Computed values

## orthorhombic N2 O1 Ti2 [No. 36], same cell size and shape as Ge2N2O
PW91 results
calculated electronic band gap: 2.09 eV

## trigonal ordered Sn0.5Ge0.25Si0.25 [No. 156]
LAK results
calculated electronic band gap: 0.00 eV

## trigonal Ga1 N3 Sc1 Y1 [No. 156], -2.4% equibiaxial strain in (0001)
GW (G0W0 from PBE) results
calculated electronic band gap: 1.40 eV

## rhombohedral Mg1 O6 Pb1 Sn2 [No. 146]
HSE06 results
calculated electronic band gap: 2.96 eV